tetragonal barium lanthanum tantalum nitride BaLa2Ta2N6 (I4/mmm, #139) by HSE => calculated minimum vertical gap between the valence and conduction bands 0.49 eV, calculated E_gap with SO coupling 0.48 eV, calculated SOC-corrected minimum direct gap 0.48 eV
trigonal Ba2SeCl2 (P-3m1, #164) by r²SCAN+rVV10 => calculated minimum vertical gap between the valence and conduction bands 3.73 eV
IrSF (P3m1) by r²SCAN+rVV10 => calculated minimum vertical gap between the valence and conduction bands 2.24 eV, calculated E_gap with SO coupling 1.17 eV
monoclinic lithium protactinium iodide Li3PaI7 (Cm, #8) by HSE => calculated minimum vertical gap between the valence and conduction bands 3.22 eV
trigonal MnPoI6 (P-31m, #162) by HSE => calculated minimum vertical gap between the valence and conduction bands 2.40 eV, calculated E_gap with SO coupling 1.14 eV
trigonal potassium magnesium uranium chloride KMgUCl6 (P-31c, #163) by HSE => calculated minimum vertical gap between the valence and conduction bands 3.27 eV
monoclinic barium lanthanum copper telluride BaLaCuTe3 (P21/m, #11) by HSE => calculated minimum vertical gap between the valence and conduction bands 1.16 eV, calculated E_gap with SO coupling 1.01 eV, calculated SOC-corrected minimum direct gap 1.01 eV
MnIn2Ti2S6 (C2/m) by HSE => calculated minimum vertical gap between the valence and conduction bands 0.61 eV
monoclinic sodium lead thorium selenide Na2Pb3ThSe6 (C2/m, #12) by r²SCAN+rVV10 => calculated minimum vertical gap between the valence and conduction bands 2.04 eV, calculated E_gap with SO coupling 1.59 eV
monoclinic Fe(SO4)F (C2/c, #15) by GW (G0W0 from r²SCAN) => calculated minimum vertical gap between the valence and conduction bands 4.25 eV, calculated E_gap with SO coupling 4.24 eV, VBM quasiparticle weight Z 0.70, spectral weight of the quasiparticle peak at the CBM 0.62
triclinic CrTcO4Cl (P-1, #2) by HSE => calculated minimum vertical gap between the valence and conduction bands 1.89 eV
KCaAsCl6 (P312) by HSE => calculated minimum vertical gap between the valence and conduction bands 4.50 eV, calculated E_gap with SO coupling 4.37 eV, calculated SOC-corrected minimum direct gap 4.39 eV